{"formula": "orthorhombic Cd2ZnSe3", "sg": "No. 36", "case": "light: lamp, lifetime: 1, gap: HSE06, bands: semilocal", "xc": "AMSET (on r²SCAN's bands)", "electron mobility (μe) of the cell's absorber [cm² V⁻¹ s⁻¹]": 448.4, "hole drift mobility in the PV cell [cm² V⁻¹ s⁻¹]": 20.3}